Calculated properties

crystal; space group; case; theory; result
In5AlAs6; P3m1; -1.5% uniaxial strain along [1-100]; PET-MAD-S 1.6+D3(BJ) (machine-learned potential); volume 27 Å³ per atom
cubic Co3ZrB; Pm-3m, cubic; -; HSE06; formation energy -0.1 eV per atom
orthorhombic GaH3; Immm, orthorhombic; in the unit cell of AlH3; LDA; density of states within about 0.2 eV of the Fermi level 0.144 states/eV per atom
rhombohedral Al4InN2As3; R3m, rhombohedral; -; HSE06; computed band gap 0.0 eV